When RbO$_2$Cl (Cmcm, No. 63) (+5.4% shear strain between [001] and [100]) is calculated with PBEsol, the energy relative to the unstrained cell is 0.888 meV/atom and the shear stress is 0.273 GPa. When trirutile MgBi$_2$O$_6$ (+2% uniaxial strain along [001]) is calculated with r2SCAN, the energy relative to the unstrained cell is 3.377 meV/atom and the uniaxial stress, positive in tension is 4.131 GPa. We ran PBEsol on calcium oxide (CaO$_3$) (Aea2, No. 41) (+0.5% biaxial strain in the (001) plane) and found that its energy relative to the unstrained cell is 0.223 meV/atom and its mean in-plane stress, positive in tension is 0.607 GPa. When beryllium zinc sulfide (BeZnS$_2$) (P$\bar{4}$m2, No. 115) (+1.5% uniaxial strain along [001]) is calculated with PET-OMat-S (machine-learned potential), the energy relative to the unstrained cell is 0.998 meV/atom and the uniaxial stress, positive in tension is 1.275 GPa. We ran PET-OMat-S (machine-learned potential) on MnGa (Cmcm) (+1.2% shear strain between [100] and [010]) and found that its energy relative to the unstrained cell is -0.029 meV/atom and its shear stress is -0.053 GPa. When ordered Sn$_{0.25}$Si$_{0.75}$ (P3m1, No. 156) (+1.5% biaxial strain in the (0001) plane, other dimensions held) is calculated with PET-OMAD-S (machine-learned potential), the energy relative to the unstrained cell is 5.343 meV/atom and the mean in-plane stress, positive in tension is 2.385 GPa. When β-Si$_3$N$_4$ (-1.5% uniaxial strain along [11-20]) is calculated with GFN1-xTB (tight binding), the energy relative to the unstrained cell is 1.825 meV/atom and the uniaxial stress, positive in tension is -3.416 GPa. We ran PET-OMat-S (machine-learned potential) on TiIrGe (P-6m2) (+1.5% uniaxial strain along [0001]) and found that its energy relative to the unstrained cell is 2.861 meV/atom and its uniaxial stress, positive in tension is 3.832 GPa. When TiSiC$_2$ (P$\bar{4}$m2, No. 115) (+2% uniaxial strain along [001], other dimensions held) is calculated with MACE-MPA-0 (machine-learned potential), the energy relative to the unstrained cell is 3.237 meV/atom and the uniaxial stress, positive in tension is 4.129 GPa. We ran LDA on zinc-blende MgSe (F$\bar{4}$3m, No. 216) (+2.4% biaxial strain in the (111) plane) and found that its energy relative to the unstrained cell is 7.506 meV/atom and its mean in-plane stress, positive in tension is 1.998 GPa. When In$_7$N$_2$P$_4$As (R3m, No. 160) (-1.5% uniaxial strain along [11-20]) is calculated with r2SCAN, the energy relative to the unstrained cell is 1.391 meV/atom and the uniaxial stress, positive in tension is -1.340 GPa. We ran optB88-vdW on orthorhombic GeS (Pnma, No. 62) (+3% shear strain between [010] and [100]) and found that its energy relative to the unstrained cell is 1.038 meV/atom and its shear stress is 0.500 GPa. We ran optB88-vdW on PtSnSeS$_2$ (C2/m, No. 12) (-2.25% biaxial strain in the (010) plane, other dimensions held) and found that its energy relative to the unstrained cell is 4.694 meV/atom and its mean in-plane stress, positive in tension is -1.412 GPa. We ran optB88-vdW on tetragonal GeO$_2$ (-1.5% biaxial strain in the (110) plane) and found that its energy relative to the unstrained cell is 8.150 meV/atom and its mean in-plane stress, positive in tension is -9.082 GPa. We ran PBEsol on ordered InAs$_{0.25}$Sb$_{0.75}$ (Pmm2, No. 25) (+2% biaxial strain in the (001) plane, other dimensions held) and found that its energy relative to the unstrained cell is 7.802 meV/atom and its mean in-plane stress, positive in tension is 1.800 GPa. When SrSnF6 (P312) (+1.8% shear strain between [11-20] and [1-100]) is calculated with PBEsol, the energy relative to the unstrained cell is 0.117 meV/atom and the shear stress is 0.120 GPa.